First-principles data

Q: What does DFT-PBEsol give for (0001) cleavage with Sn replacing Co atoms at the fracture plane in cobalt metal [P6₃/mmc, #194] (4.78 Sn per nm² or 1 per 4 primitive cells of the plane, neutral cell, cut between atomic planes 1.98 Å apart) (remark: not checked against measurements)?
A: The ideal work of separation to form two relaxed surfaces is 3.39 J/m2.